Simulation summary

- As6 Ba1 Pt4 in C2/c, #15, electrons: r²SCAN + spin-orbit coupling (remark: The undoped crystal's own electrons and holes change the coefficient by 10 μV/K or more up to 10¹⁸ per cm³ at 600 K and up to 10¹⁹ at 900 K, and the second set's often at heavier doping and lower temperature too. Those values hang on the gap, and on giving electrons and holes the same relaxation time. r2SCAN usually makes a gap too narrow. HSE06 gives these bands a gap of 0.64 eV) 900 K Seebeck coefficient when doped to 1e+18 carriers per cubic centimeter -103 μV/K, 900 K Seebeck coefficient when doped to 1e+19 carriers per cubic centimeter -249 μV/K, 900 K Seebeck coefficient when doped to 1e+20 carriers per cubic centimeter -194 μV/K, 900 K Seebeck coefficient when doped to 1e+21 carriers per cubic centimeter -73 μV/K
- K3 Mo1 O7 P1 in C2/m, #12, electrons: HSE06 + spin-orbit coupling (remark: The electrons are so heavy that they may hop rather than move in bands, which the calculation assumes) 900 K Seebeck coefficient when doped to 1e+18 carriers per cubic centimeter -774 μV/K, 900 K Seebeck coefficient when doped to 1e+19 carriers per cubic centimeter -576 μV/K, 900 K Seebeck coefficient when doped to 1e+20 carriers per cubic centimeter -377 μV/K, 900 K Seebeck coefficient when doped to 1e+21 carriers per cubic centimeter -175 μV/K
- Cd2ZnSe2S in Cmc21, holes: r²SCAN + spin-orbit coupling 900 K Seebeck coefficient when doped to 1e+18 carriers per cubic centimeter 682 μV/K, 900 K Seebeck coefficient when doped to 1e+19 carriers per cubic centimeter 485 μV/K, 900 K Seebeck coefficient when doped to 1e+20 carriers per cubic centimeter 293 μV/K, 900 K Seebeck coefficient when doped to 1e+21 carriers per cubic centimeter 132 μV/K
- Ga1 In7 P8 in F-43m, #216, electrons: r²SCAN + spin-orbit coupling 900 K Seebeck coefficient when doped to 1e+18 carriers per cubic centimeter -350 μV/K, 900 K Seebeck coefficient when doped to 1e+19 carriers per cubic centimeter -173 μV/K, 900 K Seebeck coefficient when doped to 1e+20 carriers per cubic centimeter -82 μV/K
- sodium bromate in P213, #198, electrons: r²SCAN + spin-orbit coupling 900 K Seebeck coefficient when doped to 1e+18 carriers per cubic centimeter -847 μV/K, 900 K Seebeck coefficient when doped to 1e+19 carriers per cubic centimeter -649 μV/K, 900 K Seebeck coefficient when doped to 1e+20 carriers per cubic centimeter -450 μV/K, 900 K Seebeck coefficient when doped to 1e+21 carriers per cubic centimeter -252 μV/K
- potassium hexafluoroniobate(V) in P42/mcm, #132, electrons: HSE06 + spin-orbit coupling (remark: The electrons are so heavy that they may hop rather than move in bands, which the calculation assumes) 900 K Seebeck coefficient when doped to 1e+18 carriers per cubic centimeter -889 μV/K, 900 K Seebeck coefficient when doped to 1e+19 carriers per cubic centimeter -690 μV/K, 900 K Seebeck coefficient when doped to 1e+20 carriers per cubic centimeter -492 μV/K, 900 K Seebeck coefficient when doped to 1e+21 carriers per cubic centimeter -291 μV/K
- Bi1 Cu1 Yb1 in P63mc, #186, holes: r²SCAN + spin-orbit coupling (remark: The undoped crystal's own electrons and holes change the coefficient by 10 μV/K or more up to 10²¹ per cm³ at 300 K, up to 10²¹ at 600 K and up to 10²¹ at 900 K, and the second set's often at heavier doping and lower temperature too. Those values, of which some even have their sign reversed, hang on the overlap, and on giving electrons and holes the same relaxation time. r2SCAN can close a real gap. HSE06 gives these bands no gap) 900 K Seebeck coefficient when doped to 1e+18 carriers per cubic centimeter -73 μV/K, 900 K Seebeck coefficient when doped to 1e+19 carriers per cubic centimeter -73 μV/K, 900 K Seebeck coefficient when doped to 1e+20 carriers per cubic centimeter -73 μV/K, 900 K Seebeck coefficient when doped to 1e+21 carriers per cubic centimeter -79 μV/K
- bismuthinite (bismuth sulphide), electrons: r²SCAN + spin-orbit coupling (remark: The undoped crystal's own electrons and holes change the coefficient by 10 μV/K or more up to 10¹⁸ per cm³ at 900 K, and the second set's often at heavier doping and lower temperature too. Those values hang on the gap, and on giving electrons and holes the same relaxation time. r2SCAN usually makes a gap too narrow. HSE06 gives these bands a gap of 1.46 eV) 900 K Seebeck coefficient when doped to 1e+18 carriers per cubic centimeter -586 μV/K, 900 K Seebeck coefficient when doped to 1e+19 carriers per cubic centimeter -414 μV/K, 900 K Seebeck coefficient when doped to 1e+20 carriers per cubic centimeter -221 μV/K, 900 K Seebeck coefficient when doped to 1e+21 carriers per cubic centimeter -75 μV/K
- thallium metaperiodate in I41/a, #88, holes: r²SCAN + spin-orbit coupling 900 K Seebeck coefficient when doped to 1e+18 carriers per cubic centimeter 818 μV/K, 900 K Seebeck coefficient when doped to 1e+19 carriers per cubic centimeter 619 μV/K, 900 K Seebeck coefficient when doped to 1e+20 carriers per cubic centimeter 420 μV/K, 900 K Seebeck coefficient when doped to 1e+21 carriers per cubic centimeter 220 μV/K
- CsAl(NH2)4 in P4/n, electrons: r²SCAN + spin-orbit coupling 900 K Seebeck coefficient when doped to 1e+18 carriers per cubic centimeter -523 μV/K, 900 K Seebeck coefficient when doped to 1e+19 carriers per cubic centimeter -326 μV/K, 900 K Seebeck coefficient when doped to 1e+20 carriers per cubic centimeter -146 μV/K
- zinc-blende magnesium selenide, holes: HSE06 + spin-orbit coupling 900 K Seebeck coefficient when doped to 1e+18 carriers per cubic centimeter 770 μV/K, 900 K Seebeck coefficient when doped to 1e+19 carriers per cubic centimeter 572 μV/K, 900 K Seebeck coefficient when doped to 1e+20 carriers per cubic centimeter 376 μV/K, 900 K Seebeck coefficient when doped to 1e+21 carriers per cubic centimeter 197 μV/K
- Ag1 Ba1 F6 In1 in P312, #149, electrons: HSE06 + spin-orbit coupling 900 K Seebeck coefficient when doped to 1e+18 carriers per cubic centimeter -566 μV/K, 900 K Seebeck coefficient when doped to 1e+19 carriers per cubic centimeter -369 μV/K, 900 K Seebeck coefficient when doped to 1e+20 carriers per cubic centimeter -182 μV/K
- Au1 In1 S1 in P21/c, #14, electrons: HSE06 + spin-orbit coupling 900 K Seebeck coefficient when doped to 1e+18 carriers per cubic centimeter -652 μV/K, 900 K Seebeck coefficient when doped to 1e+19 carriers per cubic centimeter -455 μV/K, 900 K Seebeck coefficient when doped to 1e+20 carriers per cubic centimeter -261 μV/K, 900 K Seebeck coefficient when doped to 1e+21 carriers per cubic centimeter -99 μV/K
- Al1 Be1 H1 O5 Si1 in P21/c, #14, electrons: r²SCAN + spin-orbit coupling 900 K Seebeck coefficient when doped to 1e+18 carriers per cubic centimeter -543 μV/K, 900 K Seebeck coefficient when doped to 1e+19 carriers per cubic centimeter -346 μV/K, 900 K Seebeck coefficient when doped to 1e+20 carriers per cubic centimeter -163 μV/K
- barium rhenium hydride in P63/mmc, #194, holes: r²SCAN + spin-orbit coupling 900 K Seebeck coefficient when doped to 1e+18 carriers per cubic centimeter 667 μV/K, 900 K Seebeck coefficient when doped to 1e+19 carriers per cubic centimeter 470 μV/K, 900 K Seebeck coefficient when doped to 1e+20 carriers per cubic centimeter 282 μV/K, 900 K Seebeck coefficient when doped to 1e+21 carriers per cubic centimeter 135 μV/K
- dibarium silicide in Pnma, #62, electrons: HSE06 + spin-orbit coupling 900 K Seebeck coefficient when doped to 1e+18 carriers per cubic centimeter -69 μV/K, 900 K Seebeck coefficient when doped to 1e+19 carriers per cubic centimeter -187 μV/K, 900 K Seebeck coefficient when doped to 1e+20 carriers per cubic centimeter -159 μV/K, 900 K Seebeck coefficient when doped to 1e+21 carriers per cubic centimeter -79 μV/K
- rock-salt magnesium monosulfide, holes: r²SCAN + spin-orbit coupling 900 K Seebeck coefficient when doped to 1e+18 carriers per cubic centimeter 795 μV/K, 900 K Seebeck coefficient when doped to 1e+19 carriers per cubic centimeter 597 μV/K, 900 K Seebeck coefficient when doped to 1e+20 carriers per cubic centimeter 400 μV/K, 900 K Seebeck coefficient when doped to 1e+21 carriers per cubic centimeter 210 μV/K
- cubic trisodium antimonide, holes: r²SCAN + spin-orbit coupling (remark: The undoped crystal's own electrons and holes change the coefficient by 10 μV/K or more up to 10¹⁸ per cm³ at 900 K, and the second set's often at heavier doping and lower temperature too. Those values hang on the gap, and on giving electrons and holes the same relaxation time. r2SCAN usually makes a gap too narrow. HSE06 gives these bands a gap of 0.96 eV) 900 K Seebeck coefficient when doped to 1e+18 carriers per cubic centimeter 532 μV/K, 900 K Seebeck coefficient when doped to 1e+19 carriers per cubic centimeter 532 μV/K, 900 K Seebeck coefficient when doped to 1e+20 carriers per cubic centimeter 339 μV/K, 900 K Seebeck coefficient when doped to 1e+21 carriers per cubic centimeter 164 μV/K
- ilmenite-type lithium metaarsenate in R-3, #148, holes: r²SCAN + spin-orbit coupling 900 K Seebeck coefficient when doped to 1e+18 carriers per cubic centimeter 911 μV/K, 900 K Seebeck coefficient when doped to 1e+19 carriers per cubic centimeter 713 μV/K, 900 K Seebeck coefficient when doped to 1e+20 carriers per cubic centimeter 515 μV/K, 900 K Seebeck coefficient when doped to 1e+21 carriers per cubic centimeter 317 μV/K
- Ba1 O6 Te1 Zr1 in P-31c, #163, electrons: HSE06 + spin-orbit coupling 900 K Seebeck coefficient when doped to 1e+18 carriers per cubic centimeter -652 μV/K, 900 K Seebeck coefficient when doped to 1e+19 carriers per cubic centimeter -454 μV/K, 900 K Seebeck coefficient when doped to 1e+20 carriers per cubic centimeter -261 μV/K, 900 K Seebeck coefficient when doped to 1e+21 carriers per cubic centimeter -89 μV/K
- LiBrO4·3H2O in P63mc, #186, electrons: r²SCAN + spin-orbit coupling 900 K Seebeck coefficient when doped to 1e+18 carriers per cubic centimeter -627 μV/K, 900 K Seebeck coefficient when doped to 1e+19 carriers per cubic centimeter -429 μV/K, 900 K Seebeck coefficient when doped to 1e+20 carriers per cubic centimeter -237 μV/K, 900 K Seebeck coefficient when doped to 1e+21 carriers per cubic centimeter -73 μV/K
- hexagonal lanthanum oxysulphide in P-3m1, #164, electrons: HSE06 + spin-orbit coupling 900 K Seebeck coefficient when doped to 1e+18 carriers per cubic centimeter -727 μV/K, 900 K Seebeck coefficient when doped to 1e+19 carriers per cubic centimeter -529 μV/K, 900 K Seebeck coefficient when doped to 1e+20 carriers per cubic centimeter -335 μV/K, 900 K Seebeck coefficient when doped to 1e+21 carriers per cubic centimeter -164 μV/K
- Ca1 Nb2 O4 in Pbcm, #57, electrons: r²SCAN + spin-orbit coupling 900 K Seebeck coefficient when doped to 1e+18 carriers per cubic centimeter -754 μV/K, 900 K Seebeck coefficient when doped to 1e+19 carriers per cubic centimeter -557 μV/K, 900 K Seebeck coefficient when doped to 1e+20 carriers per cubic centimeter -359 μV/K, 900 K Seebeck coefficient when doped to 1e+21 carriers per cubic centimeter -169 μV/K
- Cu1 K2 S4 V1 in Fddd, #70, electrons: HSE06 + spin-orbit coupling 900 K Seebeck coefficient when doped to 1e+18 carriers per cubic centimeter -783 μV/K, 900 K Seebeck coefficient when doped to 1e+19 carriers per cubic centimeter -584 μV/K, 900 K Seebeck coefficient when doped to 1e+20 carriers per cubic centimeter -386 μV/K, 900 K Seebeck coefficient when doped to 1e+21 carriers per cubic centimeter -190 μV/K
- β-dilithium sulfate in P21/c, #14, electrons: HSE06 + spin-orbit coupling 900 K Seebeck coefficient when doped to 1e+18 carriers per cubic centimeter -578 μV/K, 900 K Seebeck coefficient when doped to 1e+19 carriers per cubic centimeter -380 μV/K, 900 K Seebeck coefficient when doped to 1e+20 carriers per cubic centimeter -192 μV/K
- C14H26N2O12Zn in P-1, #2, electrons: HSE06 + spin-orbit coupling (remark: The electrons are so heavy that they may hop rather than move in bands, which the calculation assumes) 900 K Seebeck coefficient when doped to 1e+18 carriers per cubic centimeter -733 μV/K, 900 K Seebeck coefficient when doped to 1e+19 carriers per cubic centimeter -534 μV/K, 900 K Seebeck coefficient when doped to 1e+20 carriers per cubic centimeter -334 μV/K, 900 K Seebeck coefficient when doped to 1e+21 carriers per cubic centimeter -118 μV/K
- Mg1 O6 Pt3 in Cmmm, #65, electrons: r²SCAN + spin-orbit coupling (remark: The undoped crystal's own electrons and holes change the coefficient by 10 μV/K or more up to 10²⁰ per cm³ at 600 K and up to 10²⁰ at 900 K, and the second set's often at heavier doping and lower temperature too. Those values, of which some even have their sign reversed, hang on the gap, and on giving electrons and holes the same relaxation time. r2SCAN usually makes a gap too narrow. HSE06 gives these bands a gap of 1.21 eV) 900 K Seebeck coefficient when doped to 1e+18 carriers per cubic centimeter 229 μV/K, 900 K Seebeck coefficient when doped to 1e+19 carriers per cubic centimeter 210 μV/K, 900 K Seebeck coefficient when doped to 1e+20 carriers per cubic centimeter -42 μV/K, 900 K Seebeck coefficient when doped to 1e+21 carriers per cubic centimeter -230 μV/K
- Cd1 Cu2 Ge1 S2 Te2 in C2, #5, electrons: HSE06 + spin-orbit coupling 900 K Seebeck coefficient when doped to 1e+18 carriers per cubic centimeter -462 μV/K, 900 K Seebeck coefficient when doped to 1e+19 carriers per cubic centimeter -283 μV/K, 900 K Seebeck coefficient when doped to 1e+20 carriers per cubic centimeter -156 μV/K
- gallium germanium telluride in R-3m, #166, holes: HSE06 + spin-orbit coupling 900 K Seebeck coefficient when doped to 1e+18 carriers per cubic centimeter 369 μV/K, 900 K Seebeck coefficient when doped to 1e+19 carriers per cubic centimeter 296 μV/K, 900 K Seebeck coefficient when doped to 1e+20 carriers per cubic centimeter 130 μV/K
- YCo(CN)6 in P63/mmc, electrons: r²SCAN + spin-orbit coupling 900 K Seebeck coefficient when doped to 1e+18 carriers per cubic centimeter -781 μV/K, 900 K Seebeck coefficient when doped to 1e+19 carriers per cubic centimeter -582 μV/K, 900 K Seebeck coefficient when doped to 1e+20 carriers per cubic centimeter -386 μV/K, 900 K Seebeck coefficient when doped to 1e+21 carriers per cubic centimeter -204 μV/K
- diantimony trisulfide in P21/m, #11, electrons: r²SCAN + spin-orbit coupling (remark: The undoped crystal's own electrons and holes change the coefficient by 10 μV/K or more up to 10¹⁸ per cm³ at 900 K, and the second set's often at heavier doping and lower temperature too. Those values hang on the gap, and on giving electrons and holes the same relaxation time. r2SCAN usually makes a gap too narrow. HSE06 gives these bands a gap of 1.41 eV) 900 K Seebeck coefficient when doped to 1e+18 carriers per cubic centimeter -608 μV/K, 900 K Seebeck coefficient when doped to 1e+19 carriers per cubic centimeter -464 μV/K, 900 K Seebeck coefficient when doped to 1e+20 carriers per cubic centimeter -272 μV/K, 900 K Seebeck coefficient when doped to 1e+21 carriers per cubic centimeter -110 μV/K
- WSe2 in P-6m2, electrons: r²SCAN + spin-orbit coupling (remark: The undoped crystal's own electrons and holes change the coefficient by 10 μV/K or more up to 10¹⁸ per cm³ at 900 K, and the second set's often at heavier doping and lower temperature too. Those values hang on the gap, and on giving electrons and holes the same relaxation time. r2SCAN usually makes a gap too narrow. HSE06 gives these bands a gap of 1.46 eV) 900 K Seebeck coefficient when doped to 1e+18 carriers per cubic centimeter -688 μV/K, 900 K Seebeck coefficient when doped to 1e+19 carriers per cubic centimeter -526 μV/K, 900 K Seebeck coefficient when doped to 1e+20 carriers per cubic centimeter -332 μV/K, 900 K Seebeck coefficient when doped to 1e+21 carriers per cubic centimeter -157 μV/K